Computed values

InP, +2.4% uniaxial strain along [110] by DFT-HSE06 → calculated band gap Eg 1.22 eV [experiment: unstrained InP (cubic (-43m), F-43m): band gap 1.35 eV]
ordered Cs1.5K0.5LiP (Pm, no. 6), +1.12% shear strain between [001] and [010] by DFT-PBEsol → calculated band gap Eg 1.02 eV
AlCo2Pt (I-4m2, no. 119) by r2SCAN+SOC → net magnetization 0.78 μB per atom
CsF2 (I4/mmm, no. 139), +3.6% shear strain between [110] and [001] by PET-OMAD-S (machine-learned potential) → lowest zone-center optical phonon frequency (negative if imaginary) 115.4 1/cm